| Formula | System | Theory | Remark | Result |
|---|---|---|---|---|
| interface of In$_{0.1875}$Al$_{0.1875}$Ga$_{0.625}$P with GaAsP (P fraction 0.5) on a (001) GaP substrate | - | HSE06 + SOC | - | barrier height for electrons going from In$_{0.1875}$Al$_{0.1875}$Ga$_{0.625}$P to GaAs$_{0.5}$P$_{0.5}$ 0.152 eV; barrier height for holes going from In$_{0.1875}$Al$_{0.1875}$Ga$_{0.625}$P to GaAs$_{0.5}$P$_{0.5}$ -0.404 eV; computed bandgap of In$_{0.1875}$Al$_{0.1875}$Ga$_{0.625}$P 2.068 eV; computed bandgap of GaAs$_{0.5}$P$_{0.5}$ 1.816 eV |
| XeF$_{4}$(11-1) deposited on MgWO$_{4}$(11-1) | - | r2SCAN+rVV10 | - | ideal work of separation (W$_{sep}$) 0.42 J m⁻²; shortest distance across the interface 2.08 angstrom; interfacial dipole shift -0.67 eV |
| P-3m1 PtS2(0001) on P-62m CaAgP(0001) | - | r2SCAN+rVV10 | - | ideal work of separation (W$_{sep}$) 0.71 J m⁻²; shortest distance across the interface 2.81 angstrom; interfacial dipole shift 2.58 eV |
| SrMg$_{2}$Sb$_{2}$(10-11) deposited on hexagonal Si$_{3}$N$_{4}$(10-10) | - | r2SCAN+rVV10 | - | ideal work of separation (W$_{sep}$) 1.63 J m⁻²; shortest distance across the interface 2.01 angstrom; interfacial dipole shift -1.18 eV |
| Lu on CdSe(0001) | - | DFT (r2SCAN) | - | interfacial energy per unit area (γ$_{int}$) -2.78 J m⁻² |
| La$_{2}$Hf$_{2}$O$_{7}$(110) deposited on PbS(110) | - | r2SCAN+rVV10 | - | ideal work of separation (W$_{sep}$) 0.46 J m⁻²; shortest distance across the interface 2.33 angstrom; interfacial dipole shift -0.19 eV |
| substitutional C on the Ge site at the GeO$_{2}$/Ge(001) interface | 2D concentration of 1.55×10¹⁴ atoms per cm² | DFT (r2SCAN) | energies inside the oxide are probably several eV too high; an idealized interface; this method failed its lab check | energy on the substitutional site in the interior of Ge relative to the main interface site 0.79 eV; energy at the substitutional site in the sixth Ge atomic layer relative to the main interface site 0.73 eV; ΔE (substituting for Ge in Ge atomic layer 3, relative to the main interface site) 0.66 eV; relative energy (Ge site in the 2nd Ge atomic layer vs. main interface site) 0.00 eV; relative energy when substituting for Ge in the first Ge atomic layer (main interface site = 0) 0.80 eV; E$_{rel}$ (Ge site, GeO$_{2}$ interior, main interface site = 0) 0.82 eV |
| BeO(10-10) deposited on Al(100) | - | r2SCAN+rVV10 | this method missed its lab check | cross-plane DC dielectric constant of the film 6.70 |